HSE12s gives AlGaTe3 in Cc, #9 (+2% (100) biaxial strain) an atomic volume of 33 Å3/atom.